Computed values

With DFT (LDA), we obtain for neutral interstitial Sr in SrPtTeO$_6$ (#149) (relative to the pure elements, supercell of 27 atoms) (remark: doubtful: it includes the strain energy of another functional's geometry) a formation energy of -2.15 eV.
Calculations on TaNbSn (#107) with DFT-HSE06 yield a mean density of states in a window of roughly ±0.4 eV centred on E$_F$ of 0.345 states/eV per atom.
With DFT-HSE06, we obtain for a neutral As vacancy in In$_3$GaP$_3$As (#156) (cell size N$_{atoms}$ = 32) (remark: doubtful) a M$_{tot}$ per cell of 0.500 Bohr magnetons and a maximum local spin moment of 0.064 Bohr magnetons.
Calculations on an Al dopant on a Sn site in FrSnBr$_3$ (#221) (x_Al = 12.5%) with DFT-r2SCAN yield a unit-cell parameter a of 5.800 Å, a ⟨d$_{NN}$⟩ (dopant site, 6-fold coordination) of 2.695 Å and a per-atom volume change ΔV/V$_0$ of -2.811 %.
With HSE03, we obtain for a 2D form of ScInTe$_3$ (#36) (2-layer stack) a theoretical minimum vertical band gap of 1.218 eV.
With vdW-DF-C09, we obtain for Au$_2$Ag (#62) an enthalpy of formation of -0.05 eV/atom.
With DFT-PBEsol, we obtain for Na$_3$HClF (#12) a shear modulus (VRH average) of 15.23 GPa, a VRH Young's modulus of 38.17 GPa, a maximum phonon frequency at Γ (simulation cell) of 783.3 cm^-1, a Hill-averaged Poisson ratio of 0.254, a longitudinal wave speed c$_L$ in a polycrystal of 4.696 km/s and a S-wave velocity of the polycrystalline material of 2.698 km/s.
With DFT-r2SCAN, we obtain for a neutral O vacancy (site 2 of 2) in CuCrO$_4$ (copper(II) chromate) (#15) (cell size N$_{atoms}$ = 36) a mean density of states in a window of roughly ±0.4 eV centred on E$_F$ of 0.190 states/eV per atom, a spin polarisation of the electronic states near the Fermi level of -30.39 %, a M$_{tot}$ per cell of 3.894 Bohr magnetons and a maximum local spin moment of 0.555 Bohr magnetons.
With DFT (LDA), we obtain for PdBaGeSi2 (I4mm, No. 107) a mean density of states in a window of roughly ±0.4 eV centred on E$_F$ of 0.344 states/eV per atom.
With DFT-r2SCAN, we obtain for neutral Ru on the Zr site (site 3 of 3) in Zr$_5$Ru$_6$Al (#71) (cell size N$_{atoms}$ = 24) a mean density of states in a window of roughly ±0.4 eV centred on E$_F$ of 0.455 states/eV per atom.
Calculations on a neutral Cd vacancy (site 1 of 2) in NaCdSbS$_3$ (#15) (cell size N$_{atoms}$ = 24) with optB88-vdW yield a theoretical maximum gap around the Fermi energy of 1.188 eV and a theoretical gap between the highest occupied and lowest unoccupied levels of 0.000 eV.
With r2SCAN+D3(BJ), we obtain for a Sb dopant on a Mo site (site 3 of 3) in TiMo$_3$S$_5$Se$_3$ (#8) (1 out of 6) a unit-cell parameter a of 25.51 Å, a cell parameter along the b axis of 3.338 Å, a c-axis lattice parameter of 5.718 Å, a ⟨d$_{NN}$⟩ (dopant site, 6-fold coordination) of 2.596 Å and a per-atom volume change ΔV/V$_0$ of 4.064 %.
With DFT-HSE06, we obtain for the (1 0 0) facet of TiRh$_5$Zn$_2$ (#139) (5.9-Å-thick slab) (remark: doubtful: it includes the strain energy of another functional's geometry) a surface energy σ of 2.27 J/m^2.
Calculations on Sr$_2$PdAu$_5$Ga$_2$ (#99) with DFT-PBEsol yield an enthalpy of formation of -0.55 eV/atom.
Calculations on the (0 0 1) facet of CoCrP$_2$ (#11) (5.8-Å-thick slab) with DFT-PBEsol yield a net magnetic moment μ of 0.24 μB per atom.
Calculations on a 2D form of Sb$_2$Te$_3$ (antimony telluride) (#164) (1L) with r2SCAN+D3(BJ) yield an enthalpy of formation of -0.07 eV/atom.
With DFT-r2SCAN, we obtain for the (1 1 0) facet of Rh$_3$Ni (#47) (4.3-Å-thick slab) (remark: doubtful) a work function of 5.10 eV.
With vdW-DF2, we obtain for Ti substituting for Hf (site 2 of 2) in Hf3Ta2NbC6 (P-3m1) (1 in 9) a mean density of states in a window of roughly ±0.4 eV centred on E$_F$ of 0.308 states/eV per atom.
With PET-MAD-S 1.6 (machine-learned potential), we obtain for the (11$\bar{2}$0) facet of Ir$_3$Pt (#166) (6.8-Å-thick slab) a surface energy σ of 2.62 J/m^2.
With DFT-r2SCAN, we obtain for a neutral H interstitial in Sc$_8$As$_3$Te$_4$S (#166) (relative to the pure elements, supercell of 32 atoms) a formation energy of 0.51 eV.
Calculations on BaCa2Mg (P4/mmm) with DFT-HSE06 (remark: doubtful: it includes the strain energy of another functional's geometry) yield an enthalpy of formation of 0.00 eV/atom.
Calculations on HfAuCuZn (#216) with DFT-PBEsol yield a volume of 15.7 Å³/atom.
Calculations on the (0 1 0) facet of Mn$_2$Ag$_2$AlS$_6$ (#12) (15.2-Å-thick slab) with PBEsol+DMFT yield a largest local d moment surviving at long times in the paramagnet of 3.643 Bohr magnetons and a maximum short-time (τ = 0) d-shell moment of 3.800 Bohr magnetons.
Calculations on Rb$_2$MgCdF$_6$ (#225) with SevenNet-l3i5 (machine-learned potential) yield a shear modulus (VRH average) of 30.97 GPa, a VRH Young's modulus of 79.53 GPa, an elastic stiffness c11 of 110.5 GPa, an elastic stiffness c12 of 36.75 GPa, an elastic stiffness c44 of 27.55 GPa and a Hill-averaged Poisson ratio of 0.284.